| Crystal | System | Method | Remark | Solute-induced increase in specific grain boundary resistance [fΩ m²] | ASR (area-specific resistance) [fΩ m²] | Mean electron reflection probability [%] | Landauer conductance per unit area [×10¹⁵ S/m²] |
|---|---|---|---|---|---|---|---|
| Al at the Σ7 (321)[-111] symmetric tilt grain boundary in fcc Cu | substituting for Cu, 1.05 solute atoms per nm² | LAK + Landauer transport | the same calculation in r2SCAN missed its lab check on pure metals' clean boundaries; may not be converged | -0.002 | 0.161 | 15.5 | 0.9653 |